Within WC, MgS2 (11-20) (R-3m) (slab thickness = 9.8 Å) (remark: doubtful: it includes the strain energy of another functional's geometry) is found to have a surface energy γ of 0.6 J/m2.
The Cr_Nb defect (4-fold site) in Nb5Si3 (Fmmm) (1 of 20 replaced) was studied in MACE-MPA-0 (machine-learned potential), where its substitution energy equals 0.6 eV.
The Ir_Fe defect in hcp Fe (1 of 36 replaced) was studied in optPBE-vdW, where its electronic density of states near the Fermi level (within about 0.4 eV) equals 1.321 states/eV per atom and its largest local magnetic moment (spin contribution) equals 0.140 μ_B.
Within HISS, the Tl_In defect in In2GaAl4P7 (Imm2) (1 of 4 replaced) is found to have a theoretical widest DOS gap near the Fermi level E_F of 2.218 eV and a theoretical electronic gap between occupied and empty levels of 2.218 eV.
CaAg2GeSi (100) (I4mm) (slab thickness = 6.4 Å) was studied in DFT-r2SCAN, where its electronic density of states near the Fermi level (within about 0.2 eV) equals 0.347 states/eV per atom.
Within vdW-DF-cx, LaYBi (001) (I4/mmm) (slab thickness = 8.9 Å) is found to have a WF of 2.4 eV.
Ba3Pd2Ga2 (010) (Immm) (slab thickness = 9.8 Å) was studied in DFT-HSE06, where its WF equals 2.5 eV.
Within PET-OMat-S (machine-learned potential), AgAuCuSn (11-20) (P3m1) (slab thickness = 6.3 Å) is found to have a surface energy γ of 0.7 J/m2.
MgPdF6 (10-10) (R-3) (slab thickness = 7.2 Å) was studied in DFT-r2SCAN, where its theoretical band-gap energy equals 0.0 eV.
Within BEEF-vdW, Pd2B (Pnnm) is found to have an electronic density of states near the Fermi level (within about 0.4 eV) of 0.282 states/eV per atom.
Within DFT-r2SCAN, the neutral Ta_Ti defect in Ta2TiO6 (P4_2/mnm) (36-atom simulation cell) is found to have an electronic density of states near the Fermi level (within about 0.4 eV) of 0.219 states/eV per atom, a spin polarization P close to the Fermi level of 21.16 %, a net μ_spin per cell of 0.899 μ_B and a largest local magnetic moment (spin contribution) of 0.618 μ_B.
In experiments on BaMgGe (anti-PbFCl type, P4/nmm), the density is 4.56 g/cm³ (from cell volume, X-ray). Within DFT-r2SCAN, BaMgGe (Cmcm) is found to have an a of 4.722 angstrom, a lattice parameter b of 8.176 angstrom, a length of lattice vector c of 9.611 angstrom, a ρ_calc of 4.193 g cm⁻³, an avg. NN distance r_NN of 3.028 angstrom and an average bond length from Mg to its 3 closest atoms of 2.726 angstrom.
Within DFT-r2SCAN, a (11-20) film of Y2PtTe (about 12 Å thick (on the ordered crystal's own axes), with Ni for the outermost Pt) is found to have a WF of 3.3 eV.
Sc2NiAl (P4/mmm) was studied in SevenNet-0 (machine-learned potential), where its K_0 equals 71 GPa.
The (100) surface of Sc2Pt5Zn (Pbam) (8.3 Å film) was studied in DFT-HSE06, where its electronic density of states near the Fermi level (within about 0.2 eV) equals 0.273 states/eV per atom.
Ti substituting for Sc (next to 3 Ga, 1 Ni, 4 Ru and 6 Sc) in Sc4Ru2NiGa (R-3m) (1 in 16) was studied in DFT-HSE06, where its electronic density of states near the Fermi level (within about 0.4 eV) equals 0.360 states/eV per atom.
Within DFT-HSE06, Fe2Pt2Ni5 (C2/m) is found to have a theoretical band-gap energy of 0.0 eV.
The (0001) surface of Ti3Mo2 (R-3m) (9.1 Å film) was studied in DFT-HSE06, where its WF equals 3.6 eV.
Within HSE06+D3(BJ), a 2D sheet of ErSeI (Pmmn) (1 layer thick) (remark: not the ground state) is found to have a theoretical band-gap energy of 3.0 eV.
Within DFT-HSE06, LaScCu4 (10-10) (P6/mmm) (slab thickness = 7.3 Å) is found to have an electronic density of states near the Fermi level (within about 0.2 eV) of 0.605 states/eV per atom.
The Bi_Cd defect in NaCl-type CdSe (1 of 16 replaced) was studied in mBEEF (remark: doubtful), where its substitution energy equals 0.3 eV.
Within DFT-PBEsol, the neutral He_i defect in PdRhSe3 (R-3) (30-atom supercell, elemental reference states) is found to have an energy of formation of 1.0 eV.
Rh6Sn6SbS5 (P1) (long dopant–dopant distance) was studied in DFT-PBEsol (remark: doubtful), where its E(pair) − E(isolated defects) equals -0.144 eV.
Within DFT-HSE06, the Cd_Sn defect (6-fold site) in CaSn2 (R-3m) (1 of 16 replaced) is found to have a substitution energy of 0.2 eV.
Within HISS+SOC, RbZnP (11-20) (P-6m2) (slab thickness = 10.1 Å) is found to have an ionisation energy of 3.9 eV.
Within HSEsol, Zr3Ta2C5 (100) (C2/m) (slab thickness = 4.7 Å) is found to have a theoretical band-gap energy of 0.0 eV.
Cd4S3Se (010) (C2/m) (slab thickness = 9.6 Å) was studied in DFT-PBEsol, where its WF equals 5.0 eV.
Within r²SCAN+SOC, a neutral Pt vacancy (site 2 of 3) in Y2RhPt5 (Pbam) (32-atom cell, from the pure elements) (remark: doubtful: it includes the strain energy of another functional's geometry) is found to have an energy of formation of 1.7 eV.
In the lab, undoped CdSnO3 (ilmenite, R-3) shows a band gap of 3.07 eV. The Si_O defect in ilmenite CdSnO3 (R-3) (1 of 24 replaced) was studied in DFT-HSE06, where its theoretical widest DOS gap near the Fermi level E_F equals 1.689 eV and its theoretical electronic gap between occupied and empty levels equals 1.058 eV.
Within DFT (LDA), Mo4SSe6Te (P3m1) is found to have a theoretical widest DOS gap near the Fermi level E_F of 0.311 eV and a theoretical electronic gap between occupied and empty levels of 0.311 eV.
The neutral v_K defect (20-fold site) in K3YbV2O8 (P-3m1) (28-atom simulation cell) was studied in DFT-PBEsol (remark: 4f levels left out; 4f moments left out), where its net μ_spin per cell equals 3 μ_B.
Ba2PtSi (Amm2) was studied in r²SCAN+SOC (remark: doubtful), where its ⟨v_F⟩ equals 2.985 10⁵ m/s.